Compound	Space group	Case	Method	Calculated widest gap near the Fermi level [eV]	Calculated gap between filled and empty levels [eV]
monoclinic Al6P3As2Sb	Pm	point defect Si_{Al} (site 6 of 6), 1 in 12	r2SCAN	0.859	0.000